DFT results

monoclinic Na2SnTeO6 [P21/c, No. 14], hole-type charge carriers / HSE06+SOC / 900 K Seebeck coefficient when doped to 1e+18 carriers per cubic centimeter 867 μV K⁻¹ / 900 K Seebeck coefficient when doped to 1e+19 carriers per cubic centimeter 669 μV K⁻¹ / 900 K Seebeck coefficient when doped to 1e+20 carriers per cubic centimeter 470 μV K⁻¹ / 900 K Seebeck coefficient when doped to 1e+21 carriers per cubic centimeter 272 μV K⁻¹
orthorhombic Ba2Pb [Pnma, No. 62] / r2SCAN+SOC (remark: The undoped crystal's own electrons and holes change the coefficient by 10 μV/K or more up to 10¹⁸ per cm³ at 300 K, up to 10¹⁹ at 600 K and up to 10²⁰ at 900 K, and the second set's often at heavier doping and lower temperature too. Those values, of which some even have their sign reversed, hang on the gap, and on giving electrons and holes the same relaxation time. r2SCAN usually makes a gap too narrow. HSE06 gives these bands a gap of 0.28 eV) / undoped Seebeck coefficient at 300 K -43 μV K⁻¹ / undoped Seebeck coefficient at 600 K -64 μV K⁻¹ / undoped Seebeck coefficient at 900 K -93 μV K⁻¹
orthorhombic Na3B6O10Br [Pnma, No. 62] / r2SCAN (remark: has imaginary modes) / most negative phonon frequency -33 1/cm / highest phonon frequency ω_max 1499 1/cm
Si2ON2 [Cmc21] / r2SCAN / thermal pressure coefficient along the a axis at 300 K 0.12 MPa/K / temperature derivative of thermal pressure in the b direction at 300 K 0.57 MPa/K / thermal pressure coefficient along the c axis at 300 K 0.62 MPa/K